orthorhombic MoMnIrSi [Imm2] by r²SCAN+rVV10 (remark: doubtful) => volume 13.3 Å³/atom
cubic Co2FeSi [Fm-3m], uniaxial [001] strain of -1.2% by PBEsol => volume 10.7 Å³/atom
tetragonal Hg2SnGeP4 [I-4] by SG4 => formation energy 0.03 eV/atom
rhombohedral Li4CaBi2 [R-3m] by LDA (remark: doubtful: it includes the strain energy of another functional's geometry) => formation energy -0.72 eV/atom
rhombohedral Cd3ZnS3Se [R3m] by PET-OMat-S (machine-learned potential) => elastic constant C44 17.54 GPa, Poisson's ratio (Hill average) 0.333, longitudinal speed of sound in a polycrystal 4.128 km/s, transverse speed of sound in a polycrystal 2.064 km/s, elastic Debye temperature 234.4 K
orthorhombic TiGeO4 [Cmmm], +1.5% strain along [001], no Poisson relaxation by rMS-RPBEl => energy relative to the unstrained cell 2.390 meV/atom, uniaxial stress, positive in tension 6.661 GPa
Hg2Cd2Se3Te [Pm] by PBEsol (remark: without LO-TO splitting) => highest zone-center phonon frequency 186 cm-1
tetragonal VPd7 [I4/mmm], uniaxial [110] strain of +2% by r2SCAN => volume 14.7 Å³/atom
orthorhombic InPO4 [Cmmm] by M06 => computed band gap 3.60 eV; vs measured: InPO4 (Cmcm): band gap = 3.8 eV
tetragonal Ag2HfZn3 [P4/mmm], using the Mg2HfZn3 cell parameters by MS2 => density of states within about 0.2 eV of the Fermi level 0.446 states/eV per atom
tetragonal Hg3WN4 [I-42m] by PET-OMAD-S (machine-learned potential) => volume 15.6 Å³/atom
GeSiC [Cm] by PBEsol (remark: without LO-TO splitting) => highest zone-center phonon frequency 970 cm-1